Computed values

Within DFT (PBE), B1 MgO(110) surface (6.0 Å film) is found to have an IP of 4.7 eV. As measured, MgO (Fm-3m) has an ionisation energy of 6.7 eV (MIES). Within HSE06 hybrid DFT, rhombohedral SnMgN<sub>2</sub>(11-20) surface in #160 (3.4 Å film) is found to have an IP of 6.1 eV. orthorhombic AlGa<sub>2</sub>As<sub>3</sub>(100) surface in #44 (6.0 Å film) was studied in r2SCAN meta-GGA, where its IP equals 5.4 eV. Within DFT-LDA, the (11-20) surface of MgZnO2 in P3m1 (6.5 Å film) is found to have an IP of 6.1 eV. Within SCAN, a 2D form of SnGe<sub>3</sub>N<sub>2</sub>Br<sub>2</sub> (remark: doubtful) is found to have an IP of 5.6 eV. Within HSE06@PBE, the (0001) surface of hexagonal Rb3Sb in P63/mmc (5.6 Å film) is found to have an IP of 2.4 eV. When Rb3Sb (P63/mmc) is measured, the ionisation energy is 2.2 eV (film, effective photoemission threshold of photocathode). Within DFT (PBE), a thin (11-20)-oriented layer of ZnSiPAs (about 8 Å thick (on the ordered crystal's own axes), with Bi for the outermost As) is found to have an IP of 4.1 eV. Within DFT (PBEsol), B1 ScN(001) surface (6.7 Å film) is found to have an IP of 3.5 eV. rhombohedral BiTlSeTe(11-20) surface in #160 (4.3 Å film) was studied in HSEsol, where its IP equals 5.2 eV. A sheet of Sb2SeTe2 in R3m (3 layers) was studied in HSEsol (remark: doubtful), where its IP equals 5.6 eV. A sheet of SnP2S6 in R3 (2 layers) was studied in DFT-LDA, where its IP equals 6.4 eV. The (110) surface of K6Cl5Br in P2/m (7.9 Å film) was studied in PBE+D3, where its IP equals 5.2 eV. A 2D form of rhombohedral AgP<sub>2</sub>BiSe<sub>6</sub> in #148 (1 layer) was studied in DFT-LDA (remark: doubtful), where its IP equals 5.8 eV. Within PBE+D3, phenacite-type Ge<sub>3</sub>N<sub>4</sub>(0001) surface (7.8 Å film) is found to have an IP of 5.9 eV. cotunnite-type BaBr<sub>2</sub>(001) surface (19.7 Å film) was studied in DFT (PBEsol), where its IP equals 6.2 eV. rhombohedral GaInAsBi(11-20) surface in #160 (8.9 Å film) was studied in WC, where its IP equals 4.5 eV.